Simulation summary

| Formula | Symmetry | Theory | Remark | Heat of formation [eV/atom] |
|---|---|---|---|---|
| ordered MgS0.6Te0.4 | Immm | DFT (r2SCAN) | - | -1.3 |
| MnRhPtAl | F-43m | PET-OMat-S (machine-learned potential) | - | -0.7 |
| ordered Ba0.5Sr0.5CaZnN2 | Amm2 | r2SCAN+SOC | - | -0.7 |
| Fe4AsPO11 | P1 | DFT (PBEsol) | not the ground state | -1.4 |
| Ni3Pd3C2 | C2 | r2SCAN+rVV10 | doubtful: it includes the strain energy of another functional's geometry | 0.1 |
| Hg3Zn2Te5 | C2 | DFT (PBEsol) | - | -0.2 |
| Sc2MoSi2 | P4/mbm | hybrid DFT (HSE06) | doubtful: it includes the strain energy of another functional's geometry | -0.7 |
| Pt2AgB | R3m | hybrid DFT (HSE06) | doubtful: it includes the strain energy of another functional's geometry | -0.2 |
| ScCo2Zn | Cmcm | optB88-vdW | doubtful: it includes the strain energy of another functional's geometry | -0.3 |
| SnPO3F | P21/c | r2SCAN+rVV10 | - | -2.3 |
| Cr4Ni | Fmmm | DFT (LDA) | doubtful: it includes the strain energy of another functional's geometry | 0.1 |
| IrWO5 | Amm2 | r2SCAN+D3(BJ) | doubtful: it includes the strain energy of another functional's geometry | -1.5 |